| Formula | Symmetry | System | Functional | Remark | Result |
|---|---|---|---|---|---|
| orthorhombic titanium disilicide (TiSi2) | Fddd | Rh diffusion by exchange with a vacancy, initial configuration Rh on Si site plus V(Si), ground-state pair has Rh shifted to the Ti site, cell axes ordered a < b < c | optB86b-vdW on r2SCAN geometries | not checked against measurements; activation energies built on it missed their lab check | 3D migration barrier 1.35 eV; maximum saddle-point energy of the dopant-moving jumps, with the lowest dopant–vacancy pair as zero 1.41 eV |
| the reaction CH3CH2CH2* → CH3CH2CH* + H* on Si-terminated Mo5Si3(110) | - | - | rev-vdW-DF2 | this method missed its lab check; the barrier may be too low, as DFT didn't follow the whole path | barrier height from the adsorbed reactant to the transition state 0.77 eV |
| cubic tungsten mononitride (WN) | Pm-3m | Sc interstitial | r2SCAN | not checked against measurements | heat of solution of Sc from bulk scandium -2.51 eV |
| gaseous HfCl3(NEtMe) | - | name: trichloro(ethylmethylamido)hafnium | G0W0@ωB97X-D3(BJ)//ωB97X-D3(BJ) | not checked against measurements | BE of occupied level 1 (levels counted from the highest, degeneracies grouped) 9.4 eV; BE of occupied level 2 (levels counted from the highest, degeneracies grouped) 11.6 eV; BE of occupied level 3 (levels counted from the highest, degeneracies grouped) 11.6 eV; BE of occupied level 4 (levels counted from the highest, degeneracies grouped) 11.9 eV; BE of occupied level 5 (levels counted from the highest, degeneracies grouped) 12.0 eV; BE of occupied level 6 (levels counted from the highest, degeneracies grouped) 12.4 eV |
| amorphous oxide with a metal composition of In:Ga:Zn = 3:1:1 | - | Ga atom (bonded to 4 O; 3.82 Å from the defect) at an O vacancy (charge 0; the missing O was bonded to 3 In; nearest metals In at 1.7 Å, In at 1.9 Å, In at 2.0 Å, In at 3.6 Å and Zn at 3.7 Å) | LAK on r2SCAN geometries | such values missed their lab check; a learned potential made the glass | gallium-71 quadrupolar coupling C_Q 21.1 MHz |
| α-Al2O3 (0001) (hydroxylated, bridging OH: 15.3 nm⁻²) | - | O atom (in C10H14IrO4; bonded to C and Ir; O-C 1.28 Å, O-Ir 2.04 Å) of the adsorbed product of the step O-H* + Ir(acac)3 → O-Ir(acac)2* + Hacac, coverage = 0.73/nm2 | r2SCAN on r2SCAN+rVV10 geometries | the product may have lower forms | Q_Bader of O (ground state) -1.14 e; Bader charge on core-ionised O, counting the hole's positive charge -0.70 e; ΔN_Bader of the adsorbate (core-hole state minus ground state, overestimates charge transfer) 0.20 |
| a-Ga-Zn-O (cation ratio Ga:Zn = 2:1) | - | O atom (bonded to 3 Ga at 1.91 to 1.93 Å), quenched structure 8, no defects | LAK on r2SCAN geometries | such values missed their lab check; a learned potential made the glass | ¹⁷O quadrupole coupling constant (C_Q) 5.97 MHz |
| Hf0.5Zr0.5O2:(Sr,W) in the polar Pca2₁ phase, on 3.12% and 3.12% of cation sites respectively | - | zero pressure, single Hf15Zr15SrWO64 SQS realization, uniform (no nucleation or domain walls) switching through the tetragonal phase | LDA | not checked against measurements; probably an upper bound | switching barrier E_b 44.4 meV per formula unit |